H interstitial near the interface of noncrystalline SiO2 on noncrystalline InGaZnO4 (model 2), depth of 0.4 Å in amorphous SiO2 from interface 2, 1 O neighbor(s) in charge state +1, 1 Zn neighbor(s) in charge state -1 / HSE06 hybrid DFT (remark: one site in one model; its depth differs with its charge) / net spin moment (charge state +1) 0.00 μB / length of the H atom's shortest bond, to O (charge state +1) 0.965 Å / intrinsic atomic orbital (IAO) charge of the H atom (charge state +1) 0.44 e
O vacancy near where SiO2 meets the (1-100) face of 4H-SiC, z = 2.6 Å into a-SiO2 (z = 0 at interface 2), bonding neighbors: 2 Si / HSE06 hybrid DFT (remark: one site in one model) / net spin moment (charge state +2) 0.00 μB / shortest distance across the vacancy, Si-Si (charge state +2) 4.03 Å
V_O with 2 N substituting for 2 adjacent O, near the amorphous Al2O3/amorphous InGaZnO4 interface, d_int = 1.5 Å (in a-InGaZnO4, from interface #1) / HSE06 hybrid DFT (remark: one site in one model; the defect moves or rebonds away from this site) / net spin moment (charge state +4) 2 μB / largest Hirshfeld spin of one atom, on N (charge state +4) 0.80 μB
interstitial hydrogen close to the interface of m-HfO2(001) with amorphous SiO2, 1.5 Å deep in the amorphous SiO2 measured from interface #1, number of bonds: 1 to O for charge +1 e, 1 to Hf and 1 to Si for charge -1 e / HSE06 hybrid DFT (remark: one site in one model) / net spin moment (charge state +1) 0.00 μB / length of the H atom's shortest bond, to O (charge state +1) 0.962 Å / intrinsic atomic orbital (IAO) charge of the H atom (charge state +1) 0.42 e